Q: What does r2SCAN meta-GGA give for a MoP(11-20) slab in P-6m2 (WC-type structure, 16.2 Å slab, cut between atomic planes 1.62 Å apart, with Mo and P outermost on both sides, reconstructed in a cell of 3.18 × 11.21 Å, on one of the slab's two faces, for the P atom 1.92 Å below the outermost atom) (remark: r2SCAN probably overstates the clean faces' magnetism; may depend on the slab's thickness)?
A: The q_Bader is -0.79 e and the d_min(P-Mo) is 2.41 angstrom.